Ti2N in P42/mnm, Ca migration by the vacancy mechanism, on Ti's site, paired with a vacancy of Ti by DFT-r2SCAN (remark: this method missed its lab check) -> activation energy of diffusion at a fixed vacancy concentration 2.07 eV
TiTaN2 in I4_1/amd, tetragonal, Pt diffusing by the vacancy mechanism, ordered compound, not a random alloy, X_N–V_N pair (X = migrating atom) by optB86b-vdW on r2SCAN geometries (remark: the same calculation in r2SCAN missed its lab check) -> activation energy of diffusion at a fixed vacancy concentration 2.32 eV
HfN in Fm-3m, Sn migration by the vacancy mechanism, on Hf's site, paired with a vacancy of Hf by RPBE on r2SCAN geometries (remark: the same calculation in r2SCAN missed its lab check) -> activation energy of diffusion at a fixed vacancy concentration 3.33 eV
TaN in P-62m, hexagonal, Au diffusing by the vacancy mechanism, on the Ta sublattice, in a pair with one Ta vacancy by DFT-r2SCAN (remark: this method missed its lab check; may not be converged with the cell's size) -> activation energy of diffusion at a fixed vacancy concentration 3.85 eV
AuAl2 in Fm-3m, cubic, Bi diffusing by the vacancy mechanism, on the Al sublattice, in a pair with one Al vacancy by optB86b-vdW on r2SCAN geometries (remark: the same calculation in r2SCAN missed its lab check; an upper bound) -> activation energy of diffusion at a fixed vacancy concentration 0.29 eV
HfB2 in P6/mmm, Ca migration by the vacancy mechanism, on Hf's site, paired with a vacancy of Hf by PBEsol on r2SCAN geometries (remark: the same calculation in r2SCAN missed its lab check; may not be converged with the cell's size) -> activation energy of diffusion at a fixed vacancy concentration 6.70 eV
NbN in P-6m2, hexagonal, Mn diffusing by the vacancy mechanism, on the N sublattice, in a pair with one N vacancy by PBEsol on r2SCAN geometries (remark: the same calculation in r2SCAN missed its lab check; an upper bound; a lower path may be missing) -> activation energy of diffusion at a fixed vacancy concentration 2.53 eV
Mo3Al in Pm-3n, cubic, K diffusing by the vacancy mechanism, on the Mo sublattice, in a pair with one Mo vacancy by optB86b-vdW on r2SCAN geometries (remark: the same calculation in r2SCAN missed its lab check) -> activation energy of diffusion at a fixed vacancy concentration 2.05 eV
RhSi in Pnma, orthorhombic, Cd diffusing by the vacancy mechanism, replacing silicon, paired with a silicon vacancy, b the shortest and c the longest axis by PBEsol on r2SCAN geometries (remark: the same calculation in r2SCAN missed its lab check) -> activation energy of diffusion at a fixed vacancy concentration 0.72 eV
RuSi in Pm-3m, cubic, Sc diffusing by the vacancy mechanism, on the Ru sublattice, in a pair with one Ru vacancy by DFT-r2SCAN (remark: this method missed its lab check; may not be converged with the cell's size; an upper bound) -> activation energy of diffusion at a fixed vacancy concentration 3.11 eV
TaC in Fm-3m, Bi migration by the vacancy mechanism, on C's site, paired with a vacancy of C by optB86b-vdW on r2SCAN geometries (remark: the same calculation in r2SCAN missed its lab check; may not be converged with the cell's size) -> activation energy of diffusion at a fixed vacancy concentration 3.48 eV
NbC in Fm-3m, Be migration by the vacancy mechanism, on Nb's site, paired with a vacancy of Nb by RPBE on r2SCAN geometries (remark: the same calculation in r2SCAN missed its lab check; the ideal crystal is unstable in this method) -> activation energy of diffusion at a fixed vacancy concentration 3.10 eV
Ru2Al3 in I4/mmm, tetragonal, Ir diffusing by the vacancy mechanism, on the Ru sublattice, in a pair with one Ru vacancy by optB86b-vdW on r2SCAN geometries (remark: the same calculation in r2SCAN missed its lab check) -> activation energy of diffusion at a fixed vacancy concentration 3.27 eV
RuTi in Pm-3m, cubic, Ca diffusing by the vacancy mechanism, on the Ti sublattice, in a pair with one Ti vacancy by RPBE on r2SCAN geometries (remark: the same calculation in r2SCAN missed its lab check; may not be converged with the cell's size; an upper bound) -> activation energy of diffusion at a fixed vacancy concentration 2.43 eV
PtAl2 in Fm-3m, Cd migration by the vacancy mechanism, on Al's site, paired with a vacancy of Al by DFT-r2SCAN (remark: this method missed its lab check) -> activation energy of diffusion at a fixed vacancy concentration 0.83 eV
WC in P-6m2, hexagonal, Re diffusing by the vacancy mechanism, on the W sublattice, in a pair with one W vacancy by optB86b-vdW on r2SCAN geometries (remark: the same calculation in r2SCAN missed its lab check) -> activation energy of diffusion at a fixed vacancy concentration 3.98 eV
NiSi2 in Fm-3m, cubic, Y diffusing by the vacancy mechanism, on the Ni sublattice, in a pair with one Ni vacancy by optB86b-vdW on r2SCAN geometries (remark: the same calculation in r2SCAN missed its lab check) -> activation energy of diffusion at a fixed vacancy concentration 0.53 eV
ZrN in Fm-3m, cubic, Rh diffusing by the vacancy mechanism, on the Zr sublattice, in a pair with one Zr vacancy by optB86b-vdW on r2SCAN geometries (remark: the same calculation in r2SCAN missed its lab check) -> activation energy of diffusion at a fixed vacancy concentration 2.59 eV
Ti3SiC2 in P6_3/mmc, hexagonal, Nb diffusing by the vacancy mechanism, on the Si sublattice, in a pair with one Si vacancy by optB86b-vdW on r2SCAN geometries (remark: the same calculation in r2SCAN missed its lab check) -> activation energy of diffusion at a fixed vacancy concentration 1.04 eV
IrO2 in P4_2/mnm, tetragonal, La diffusing by the vacancy mechanism, on the Ir sublattice, in a pair with one Ir vacancy by optB86b-vdW on r2SCAN geometries (remark: the same calculation in r2SCAN missed its lab check; a structure wasn't relaxed in its final electronic state) -> activation energy of diffusion at a fixed vacancy concentration 3.33 eV
ZrB2 in P6/mmm, hexagonal, Bi diffusing by the vacancy mechanism, on the Zr sublattice, in a pair with one Zr vacancy by optB86b-vdW on r2SCAN geometries (remark: the same calculation in r2SCAN missed its lab check; may not be converged with the cell's size; an upper bound) -> activation energy of diffusion at a fixed vacancy concentration 4.84 eV
Nb2N in P-31m, trigonal, Be diffusing by the vacancy mechanism, on the Nb sublattice, in a pair with one Nb vacancy by optB86b-vdW on r2SCAN geometries (remark: the same calculation in r2SCAN missed its lab check) -> activation energy of diffusion at a fixed vacancy concentration 2.21 eV
Ni2Si in Pnma, orthorhombic, Ir diffusing by the vacancy mechanism, replacing nickel, paired with a nickel vacancy, b the shortest and c the longest axis by RPBE on r2SCAN geometries (remark: the same calculation in r2SCAN missed its lab check) -> activation energy of diffusion at a fixed vacancy concentration 1.12 eV